compound; symmetry; case; method; energy relative to the unstrained cell [meV/atom]; mean in-plane stress, positive in tension [GPa]
silica; P2₁/c; (001) plane strained biaxially by -0.8%; GGA-PBEsol; -0.232; -0.085